Benchmark for W3Fe3C (Fd-3m)

Lattice constant a
- calculated, DFT-PBE: 11.05 Å
- lab: 11.06 Å (cubic)